a bilayer of GaSe-type Ga2SSe (S-Ga-Ga-Se from the bottom) on PtSe2 in AbC BaaB stacking, sites lettered from the bottom, anions in capitals, strained to a common lattice / HSE06-D3(BJ) on r2SCAN+rVV10 geometries (remark: not checked against measurements; sensitive to the layer spacing, which this method didn't relax) / energy relative to AbC AccA stacking -1.95 meV per unit cell
bilayer of GaSe-type GaInS2 (S-In-Ga-S from the bottom) on SnS2 midway between AbC AccA and AbC BaaB stacking, stacking listed bottom to top, anions in uppercase, layers strained to a common in-plane lattice constant / DFT-LDA (remark: not checked against measurements) / energy relative to AbC AccA stacking 21.18 meV per unit cell / interlayer gap Δz between the interfacial atomic planes 2.996 Å / electrostatic potential jump from the vacuum below to the vacuum above 413.9 mV